When a self-supporting film (orientation (001), thickness 2.95 nm) of tetragonal AsNb in I41md (non-symmetric slab, 20 layers of atoms, niobium-terminated upper face decorated with ordered nitrogen adatoms at an areal density of 8.3 nm⁻²) is calculated with r2SCAN meta-GGA, the N height above the topmost atom of the film is 0.97 Å and the d_min(N_ads–Nb) is 1.99 Å.
We ran r2SCAN meta-GGA on a self-supporting film (orientation (110), thickness 1.14 nm) of cubic Cu in Fm-3m (thickness: 9 atomic layers, adsorbate: N (ordered, top side only), coverage: 5.5 atoms/nm²) (remark: the adsorbed layer is unstable against desorbing as molecules) and found that its N height above the topmost atom of the film is 0.23 Å and its d_min(N_ads–Cu) is 1.85 Å.